Computed values

* Ta3GeSi5 in Cm: TPSS density of states within about 0.2 eV of the Fermi level 0.280 states/eV per atom
* HfMoNi in Imma: DFT-PBEsol density of states within about 0.2 eV of the Fermi level 1.101 states/eV per atom
* IrAl2 intermetallic in P4/mmm, under biaxial strain of +1% in the (001) plane: DFT-PBE density of states within about 0.2 eV of the Fermi level 0.338 states/eV per atom, mean Fermi velocity 8.132 10⁵ m/s, energy relative to the unstrained cell 2.902 meV/atom, mean in-plane stress, positive in tension 2.729 GPa
* zirconium vanadium ruthenium silicide (Zr2VRu3Si3) in Amm2: DFT-PBEsol density of states within about 0.2 eV of the Fermi level 0.652 states/eV per atom, spin polarisation near the Fermi level 9.33 %, largest spin moment on one atom 0.678 μB
* platinum germanide (Pt2Ge) in P6_3/mmc: revTPSS density of states within about 0.2 eV of the Fermi level 0.506 states/eV per atom
* LiAu6Cd intermetallic in P4/mmm, under +1.5% shear between [110] and [001]: DFT-PBEsol (remark: doubtful) density of states within about 0.2 eV of the Fermi level 0.309 states/eV per atom
* CuGaOSe in R3m, under 3 GPa pressure: WC density of states within about 0.2 eV of the Fermi level 0.405 states/eV per atom, mean Fermi velocity 3.034 10⁵ m/s
* zinc platinum arsenide (ZnPtAs2) in R3m: PW91 density of states within about 0.2 eV of the Fermi level 0.562 states/eV per atom, mean Fermi velocity 5.390 10⁵ m/s